DFT results

When YHf2Co3 in No. 123 is calculated with DFT (PBEsol), the lattice constant a is 3.146 Å, the c lattice constant is 9.692 Å, the calculated density is 10.78 g/cm3 and the mean nearest-neighbour (NN) spacing is 2.684 Å.

When Zr2MoAu in No. 123 is calculated with r2SCAN meta-GGA, the lattice constant a is 3.411 Å, the c lattice constant is 6.607 Å, the calculated density is 10.27 g/cm3 and the mean nearest-neighbour (NN) spacing is 2.896 Å.

We ran r2SCAN+rVV10 on W2Mo2SSe7 in No. 156 ((0001) in-plane biaxial strain of +0.5%) and found that its lattice constant a is 3.306 Å, its c lattice constant is 26.03 Å, its calculated density is 7.711 g/cm3, its mean nearest-neighbour (NN) spacing is 2.516 Å, its shortest bond length from S to its first coordination sphere is 2.429 Å and its maximum distance from S to its first-shell neighbors is 2.429 Å.

When Pd3Pt2Ni3 in No. 160 (at 12 gigapascals) is calculated with DFT (PBEsol), the lattice constant a is 2.649 Å, the c lattice constant is 50.29 Å, the calculated density is 14.44 g/cm3, the mean nearest-neighbour (NN) spacing is 2.554 Å, the shortest bond length from Pt to its first coordination sphere is 2.548 Å and the maximum distance from Pt to its first-shell neighbors is 2.757 Å.

When BaSr3Pt4Te4 in C2/m (-1% uniaxial strain along [010]) is calculated with r2SCAN meta-GGA, the lattice constant a is 19.46 Å, the b lattice parameter is 4.575 Å, the c lattice constant is 8.049 Å, the calculated density is 8.609 g/cm3, the mean nearest-neighbour (NN) spacing is 2.913 Å and the shortest bond length from Ba to its first coordination sphere is 3.496 Å.

We ran r2SCAN meta-GGA on MgHg4S2Se3 in No. 160 ((0001) in-plane biaxial strain of -0.75%) and found that its lattice constant a is 4.235 Å, its c lattice constant is 52.67 Å, its calculated density is 6.866 g/cm3, its mean nearest-neighbour (NN) spacing is 2.583 Å, its shortest bond length from S to its first coordination sphere is 2.522 Å and its maximum distance from S to its first-shell neighbors is 2.581 Å.

When Mg6Pd2AlGa in No. 25 (ε_[010] = -0.5%, uniaxial) is calculated with r2SCAN meta-GGA, the lattice constant a is 4.505 Å, the b lattice parameter is 7.877 Å, the c lattice constant is 5.347 Å, the calculated density is 3.985 g/cm3, the mean nearest-neighbour (NN) spacing is 2.600 Å and the shortest bond length from Ga to its first coordination sphere is 2.499 Å.

We ran DFT (PBEsol) on Co5PdNi2 in No. 160 (at 15 gigapascals) and found that its lattice constant a is 2.463 Å, its c lattice constant is 47.70 Å, its calculated density is 10.30 g/cm3, its mean nearest-neighbour (NN) spacing is 2.404 Å, its shortest bond length from Co to its first coordination sphere is 2.382 Å and its maximum distance from Co to its first-shell neighbors is 2.580 Å.